Simulation summary

GeO₂-on-germanium system with (001) substrate orientation, Ge atom (bonded to 4 O at 1.71 to 1.85 Å; 2.3 Å from the defect's centre; 3.3 Å into the amorphous GeO2 from the interface) at interstitial H (charge +1; 1.7 Å into the amorphous GeO2 from the interface) in a stack
functional: hybrid DFT (HSE06)
remark: one small model of the interface
q_Ge (IAO, ground state): 1.67 e